[rev-vdW-DF2] SiF(CH3)3* → Si(CH3)3* + F* on Pt(111): TS Si···F distance (bond cleavage) = 2.03 Å, imaginary frequency of the transition state (magnitude, rigid slab) = 151 cm⁻¹, q_Bader(ads) at the TS = 0.02 e, ZPVE correction to the forward barrier height = 0.00 eV
[rev-vdW-DF2] the reaction SiF2I* → SiFI* + F* on Si/Ti-terminated Ti5Si3(0001) (remark: the program warned about an electronic state; the barrier may be too low, as DFT didn't follow the whole path): TS Si···F distance (bond cleavage) = 2.45 Å, imaginary frequency of the transition state (magnitude, rigid slab) = 87 cm⁻¹, q_Bader(ads) at the TS = -1.17 e, ZPVE correction to the forward barrier height = -0.03 eV